- ZnGa2Se2S2 (space group Pm): PET-MAD-S 1.6 (machine-learned potential) (remark: doubtful: it includes the strain energy of another functional's geometry) energy of mixing from ZnGa2Se4 and ZnGa2S4 in the R3m structure 7.661 meV/atom